First-principles data

formula, symmetry, system, functional, remark, E_form [eV/atom]
Ti4RhCo, P4/mmm, -, SevenNet-l3i5 (machine-learned potential), -, -0.52
BeZnTe2, #122, -, PET-OMAD-S+D3(BJ) (machine-learned potential), -, -0.30
ordered CrSn1.5Si0.5, #5, -, PET-OMat-S (machine-learned potential), not the ground state; doubtful: it relaxed to a cell whose proportions differ from the given one's by over 8%, 0.37
Al4Zr2TiO12, #148, -, DFT-PBEsol, -, -3.10
Nb3Hf3GeSi2, #189, -, optPBE-vdW, doubtful: it includes the strain energy of another functional's geometry, -0.45
BaAu2, #141, -, DFT (r2SCAN), -, -0.80
Ti2Sn, #139, -, r²SCAN+SOC, -, -0.35
TiWMoAl, #216, -, DFT-PBEsol, -, -0.12
Hf2AgZn2, #127, -, DFT (r2SCAN), -, -0.17
Sc2Zn2Sn, #127, -, r²SCAN+SOC, doubtful: it includes the strain energy of another functional's geometry, -0.51
Na2LaSbS4, #10, -, DFT-PBEsol, -, -1.28
Sc6N5, #12, -, DFT (LDA), doubtful: it includes the strain energy of another functional's geometry, -2.15
MnFe2Ni3, #38, -, DFT-PBEsol, -, 0.04
MgLa2HfO6, #14, -, SCAN+rVV10, doubtful: it includes the strain energy of another functional's geometry, -3.80
SrInN, #129, -, PET-MAD-S 1.6 (machine-learned potential), -, -0.64
K2OsBr6, C2/m, -, vdW-DF-C09, doubtful: it includes the strain energy of another functional's geometry, -1.28
Ta2MoSi2, #127, -, hybrid DFT (HSE06), doubtful: it includes the strain energy of another functional's geometry, -0.57
FeRh2S4, #227, -, OFR2, doubtful: it includes the strain energy of another functional's geometry, -0.53
Pd2AuSn4, #166, -, optB88-vdW, doubtful: it includes the strain energy of another functional's geometry, -0.21
ordered Sn0.2Ge0.8Se0.1S0.5Te0.4, #38, -, DFT (r2SCAN), -, -0.11
NaMg2InSe4, Ama2, -, DFT-PBEsol, -, -0.95
NiAuIn2, #164, -, DFT-PBEsol, -, -0.18
CoSn4, #68, -, r²SCAN-L, doubtful: it includes the strain energy of another functional's geometry, 0.06
Co9Ag7, #156, -, SCAN+rVV10, doubtful: it includes the strain energy of another functional's geometry, 0.26
La5NO2Se4, #12, -, DFT-PBEsol, -, -2.46
CuGa2AsSe2, #36, -, DFT-PBEsol, -, -0.33
Rb2CaCl2I2, #139, -, PET-MAD-S 1.6 (machine-learned potential), -, -2.26
Ni6CuAgAl4, #139, -, DFT-PBEsol, -, -0.42
Li2IrCl6, R-3, "sheet, 1 layer", rMS-RPBEl, doubtful: it includes the strain energy of another functional's geometry, -0.95
Hg2OS, #122, -, DFT (LDA), doubtful: it includes the strain energy of another functional's geometry, -0.32
NbNiSi2, #129, -, DFT (r2SCAN), doubtful, -0.59
Mn5Fe2Ni3, #123, -, hybrid DFT (HSE06), doubtful: it includes the strain energy of another functional's geometry, 0.08